When a Ga atom (bonded to 4 O; 3.85 Å from the defect) at an O vacancy (charge +2; the missing O was bonded to 1 In, 1 Ga and 2 Zn; nearest metals Zn at 2.1 Å, Zn at 2.3 Å, In at 2.5 Å, Zn at 3.0 Å and Ga at 3.1 Å) in a-InGaZnO₄ (cooling rate 3 K/ps) is calculated with r²SCAN (remark: not checked against measurements; a learned potential made the glass; includes a lasting rearrangement of the glass; without the cell's charged background, about 0.2 eV higher per unit of positive charge; with the core hole its sign may differ), the initial-state Ga 1s core-level shift (CLS) from the mean Ga binding energy in the defect-free film is -0.40 eV and the initial-state Ga 1s core-level binding energy shift relative to the same atom in the defect-free structure is -0.06 eV.
When a Ga atom (bonded to 4 O; 3.44 Å from the defect) at interstitial H (charge +1; as a hydroxyl; nearest metals In at 2.7 Å, In at 2.7 Å, Ga at 2.8 Å, In at 2.8 Å and In at 2.9 Å) in amorphous indium gallium oxide with an atomic In:Ga ratio of 1:1 is calculated with r²SCAN (remark: not checked against measurements; a learned potential made the glass; includes a lasting rearrangement of the glass; without the cell's charged background, about 0.2 eV higher per unit of positive charge; with the core hole its sign may differ), the initial-state Ga 1s core-level shift (CLS) from the mean Ga binding energy in the defect-free film is 0.05 eV and the initial-state Ga 1s core-level binding energy shift relative to the same atom in the defect-free structure is -0.02 eV.
We ran r²SCAN on a Ga atom (bonded to 5 O; 2.82 Å from the defect) at an O vacancy holding one H (charge -1; as H on metal; the missing O was bonded to 3 Ga; nearest metals Ga at 1.8 Å, Ga at 1.9 Å, Ga at 2.3 Å, Zn at 3.1 Å and Zn at 3.2 Å) in amorphous gallium zinc oxide with an atomic Ga:Zn ratio of 1:1 (remark: not checked against measurements; a learned potential made the glass; metals trap two of the electrons, and in HSE06 such forms are almost never as stable as charge +1; without the cell's charged background, about 0.2 eV higher per unit of positive charge; with the core hole its sign may differ) and found that its initial-state Ga 1s core-level shift (CLS) from the mean Ga binding energy in the defect-free film is 0.06 eV and its initial-state Ga 1s core-level binding energy shift relative to the same atom in the defect-free structure is -0.02 eV.
We ran r²SCAN on a Ga atom (bonded to 5 O; 3.34 Å from the defect) at an O vacancy (charge 0; the missing O was bonded to 3 Ga; nearest metals Ga at 1.3 Å, Ga at 1.7 Å, Ga at 2.4 Å, Ga at 3.3 Å and Ga at 3.7 Å) in amorphous Ga₂O₃ (a-Ga₂O₃) (remark: not checked against measurements; a learned potential made the glass; with the core hole its sign may differ) and found that its initial-state Ga 1s core-level shift (CLS) from the mean Ga binding energy in the defect-free film is -0.19 eV and its initial-state Ga 1s core-level binding energy shift relative to the same atom in the defect-free structure is 0.01 eV.